Simulation summary

With r²SCAN, we obtain for Cu3PSe3S (space group Cm) an elastic constant C46 of -0.8 GPa.

Calculations on RbNaOsO4 (space group I-4) with r²SCAN yield a closest Os–O contact distance of 1.77 angstrom, a closest Na–O contact distance of 2.30 angstrom and a closest Rb–O contact distance of 2.99 angstrom.